Simulation summary

* CuScSnS₃ (copper scandium tin sulfide) [Cmc2₁], (130) facet: r²SCAN+rVV10 (remark: about 0.4 eV less on a face of like energy) depth of the conduction band minimum below the vacuum level in semilocal DFT 3.44 eV, IE (semilocal DFT) 4.53 eV
* SrCu₂O₂ (strontium copper oxide) [I4₁/amd], (100) facet: r2SCAN depth of the conduction band minimum below the vacuum level in semilocal DFT 1.62 eV, IE (semilocal DFT) 3.78 eV
* Lu4Hf3O12 [P-1], (112) surface: r²SCAN+rVV10 depth of the conduction band minimum below the vacuum level in semilocal DFT 1.77 eV, IE (semilocal DFT) 6.61 eV
* (010) HfGeTe₄ surface [Cmc2₁]: r²SCAN+rVV10 depth of the conduction band minimum below the vacuum level in semilocal DFT 4.22 eV, IE (semilocal DFT) 4.65 eV
* (001) tristrontium tungstate surface [P2₁/c]: r2SCAN (remark: from the mean of two faces 0.9 eV apart; about 1.1 eV more on a face of like energy) depth of the conduction band minimum below the vacuum level in semilocal DFT 1.66 eV, IE (semilocal DFT) 5.17 eV
* PbBi₂Te₄ (lead bismuth telluride) [R3̄m], (0001) facet: r²SCAN+rVV10 depth of the conduction band minimum below the vacuum level in semilocal DFT 4.35 eV, IE (semilocal DFT) 4.99 eV
* TbNbO4 [P2/c], (010) surface: r²SCAN+rVV10 (remark: 4f levels left out) depth of the conduction band minimum below the vacuum level in semilocal DFT 3.83 eV, IE (semilocal DFT) 7.69 eV
* TiSnO4 [Cmmm], (010) surface: r²SCAN+rVV10 (remark: the crystal distorts in a learned potential) depth of the conduction band minimum below the vacuum level in semilocal DFT 5.28 eV, IE (semilocal DFT) 7.51 eV
* (102̄) Al₂Te₄O₁₁ surface [P2₁/c]: r²SCAN+rVV10 depth of the conduction band minimum below the vacuum level in semilocal DFT 2.54 eV, IE (semilocal DFT) 5.72 eV
* Cs2NiAs2 [Cmcm], (010) surface: r²SCAN+rVV10 depth of the conduction band minimum below the vacuum level in semilocal DFT 0.85 eV, IE (semilocal DFT) 1.39 eV
* Mg2MnWO6 [R3], (11-20) surface: r²SCAN+U+rVV10 (remark: a learned potential puts a cut that couldn't be used 0.56 J/m² lower) depth of the conduction band minimum below the vacuum level in semilocal DFT 3.86 eV, IE (semilocal DFT) 6.23 eV
* K3Ca2SbO6 [C2/m], (10-1) surface: r²SCAN+rVV10 depth of the conduction band minimum below the vacuum level in semilocal DFT 0.81 eV, IE (semilocal DFT) 4.31 eV
* Cu2BeGeTe4 [I-4], (100) surface: r²SCAN+rVV10 depth of the conduction band minimum below the vacuum level in semilocal DFT 4.20 eV
* Zn2TeS [P-4m2], (112) surface: r²SCAN+rVV10 depth of the conduction band minimum below the vacuum level in semilocal DFT 4.10 eV, IE (semilocal DFT) 5.49 eV
* ZnSc2Se4 [Fd-3m], (100) surface: r²SCAN+rVV10 depth of the conduction band minimum below the vacuum level in semilocal DFT 5.43 eV, IE (semilocal DFT) 5.90 eV
* CsGdZnTe3 [Cmcm], (010) surface: r²SCAN+rVV10 depth of the conduction band minimum below the vacuum level in semilocal DFT 1.24 eV, IE (semilocal DFT) 2.92 eV
* Ba2TiSi2O8 [P4bm], (100) surface: r2SCAN (remark: a learned potential puts a cut that couldn't be used 0.09 J/m² lower) depth of the conduction band minimum below the vacuum level in semilocal DFT 2.16 eV, IE (semilocal DFT) 6.55 eV
* (110) magnesium bismuthate surface [P4₂/mnm]: r²SCAN+U+rVV10 (remark: about 1.5 eV less on a face of like energy; a learned potential puts a cut that couldn't be used 0.08 J/m² lower) depth of the conduction band minimum below the vacuum level in semilocal DFT 7.79 eV, IE (semilocal DFT) 7.93 eV
* BaSr₃Ti₄O₁₂ (barium strontium titanium oxide) [Im3̄m], (110) facet: r²SCAN+rVV10 (remark: about 0.4 eV less on a face of like energy; a learned potential puts a cut that couldn't be used 0.15 J/m² lower) depth of the conduction band minimum below the vacuum level in semilocal DFT 4.11 eV, IE (semilocal DFT) 6.37 eV
* (001) hafnium trisulfide surface [P2₁/m]: r²SCAN+rVV10 depth of the conduction band minimum below the vacuum level in semilocal DFT 4.77 eV, IE (semilocal DFT) 6.11 eV
* BaPb₂Cl₆ (barium lead chloride) [P3̄1m], (101̄1) facet: r²SCAN+rVV10 depth of the conduction band minimum below the vacuum level in semilocal DFT 2.80 eV, IE (semilocal DFT) 6.80 eV
* (101̄0) ScAlCO surface [P6₃mc]: r²SCAN+rVV10 depth of the conduction band minimum below the vacuum level in semilocal DFT 2.68 eV, IE (semilocal DFT) 4.18 eV
* (100) defect chalcopyrite zinc thiogallate surface: r²SCAN+rVV10 (remark: about 0.5 eV less on a face of like energy) depth of the conduction band minimum below the vacuum level in semilocal DFT 4.30 eV, IE (semilocal DFT) 7.34 eV
* (110) TiSi₂O₆ surface [C2/c]: r²SCAN+rVV10 (remark: about 0.5 eV more on a face of like energy) depth of the conduction band minimum below the vacuum level in semilocal DFT 4.04 eV, IE (semilocal DFT) 7.92 eV